r2SCAN gives AsVO$_4$ (space group I4$_1$/amd) a computed lowest direct bandgap of 1.632 eV.
GW (G0W0@r²SCAN) predicts that Sc$_3$In$_3$AlN$_7$ (space group R3m) has a computed lowest direct bandgap of 2.837 eV.
HSE06 predicts that ordered InP$_{0.8}$Sb$_{0.2}$ (space group Imm2) (-3.6% biaxial strain in the (100) plane, other dimensions held) has a computed lowest direct bandgap of 1.193 eV.
LDA gives BaMg$_5$P$_4$ (space group P$\bar{3}$m1) (+0.75% uniaxial strain along [1-100]) a computed lowest direct bandgap of 1.403 eV.